| crystal | symmetry | method | formation energy from the elements [eV per atom] |
|---|---|---|---|
| W2Co3Al | P4/mmm | TM | -0.16 |